Simulation summary

Formula & Space group & Theory & max. abs. magnetic moment per Cu atom (within atomic spheres) [Bohr magnetons] \\
\hline
CuAl$_2$S$_4$ (copper aluminum sulfide) & #121 & HSE06 & 0.50 \\